Simulation summary

According to r²SCAN, LiBTeO5 [C2/c] has a density of 4.82 g/cm³, an E_hull (compound itself excluded from the hull) of 4 meV atom⁻¹ and a cohesive energy per atom of 4.80 eV per atom.